[r²SCAN+rVV10] six-coordinated surface site of ScF₃(100), reaction Sc(Me2amd)* + 2 F* → Sc vacancy + ScF2(Me2amd)(g) (Me2amd = N,N'-dimethylacetamidinate) at a top Sc atom (originally bonded to 6 F), cell area 1.62 nm² (remark: not checked against measurements; includes a rearrangement of the surface; the vacancy's form may be peculiar to r2SCAN+rVV10): etch product desorption energy = 4.69 eV
[rev-vdW-DF2//r²SCAN+rVV10] HfF4(-111), reaction Hf(NMe2)3* + F* → Hf vacancy + HfF(NMe2)3(g) at a top Hf atom (originally bonded to 6 F), 1.78 nm² cell (remark: not checked against measurements; a state may be metastable): etch product desorption energy = 2.86 eV
[RPBE//r²SCAN+rVV10] MgF2(110), reaction Mg(dmae)2* → Mg vacancy + Mg(dmae)2(g) (dmae = 2-dimethylaminoethoxide) at a top Mg atom (originally bonded to 5 F), 1.58 nm² cell (remark: not checked against measurements; a state may be metastable): etch product desorption energy = 2.61 eV
[rev-vdW-DF2//r²SCAN+rVV10] (110)-oriented α-PdCl₂, reaction Pd(N2H4)* + 2 Cl* → Pd vacancy + PdCl2(N2H4)(g) at a top Pd atom (originally bonded to 4 Cl), cell area 1.55 nm² (remark: not checked against measurements): etch product desorption energy = 3.39 eV
[RPBE//r²SCAN+rVV10] MnCl₂(101̄4), reaction Mn(PF3)* + 2 Cl* → Mn vacancy + MnCl2(PF3)(g) at a top Mn atom (originally bonded to 5 Cl), cell area 1.58 nm² (remark: not checked against measurements): etch product desorption energy = 0.93 eV
[r²SCAN+rVV10] (011̄2) GaF₃ at the fivefold site, reaction GaH3* → Ga vacancy + GaH3(g) at a top Ga atom (originally bonded to 5 F), cell area 2.01 nm² (remark: not checked against measurements; a state may be metastable): etch product desorption energy = 2.53 eV
[r²SCAN+rVV10] CoF₂(110), reaction CoCl2* → Co vacancy + CoCl2(g) at a top Co atom (originally bonded to 5 F), cell area 1.25 nm² (remark: not checked against measurements; a structure isn't fully relaxed): etch product desorption energy = 4.20 eV
[HSE06-D3(BJ)//r²SCAN+rVV10] ZrF₄ in the amorphous phase, reaction Zr(hfac)4* → Zr vacancy + Zr(hfac)4(g) at a top Zr atom (originally bonded to 6 F), cell area 1.39 nm² (remark: not checked against measurements; a state may be metastable; crowded by its periodic images; one site of one small amorphous model): etch product desorption energy = 0.96 eV